First-principles data

compound	symmetry	system	theory	result
cubic strontium stannate	-	-	MACE-MPA-0+D3(BJ) (machine-learned potential)	bulk modulus 148 GPa
Al4Co5Ta(101) slab	P4/mmm	film 8.2 angstroms in thickness	optB86b-vdW	density of states within about 0.2 eV of the Fermi level 0.867 states/eV per atom; spin polarisation near the Fermi level -14.91 %; largest spin moment on one atom 1.424 μB